[r2SCAN meta-GGA] TaCo [R-3m]: density = 14.25 g/cm³, energy above competing phases = 67 meV/atom, cohesive energy = 6.48 eV/atom, states at Fermi level = 0.81 per eV per atom
[r2SCAN meta-GGA] TlLu7Ge4O20 [P-1]: volume = 13.8 Å³/atom
[r2SCAN+rVV10] Cs3In2B4N4 [P3m1]: largest atomic moment = 0.07 μB, magnetisation = 0.00 T, size of the spin polarisation at Fermi level = 6 %, lead of parallel spins over the best other order = 11 meV per magnetic atom
[r2SCAN meta-GGA] Mn2Ir3Pt2 [I4/mmm]: formation energy = -0.35 eV/atom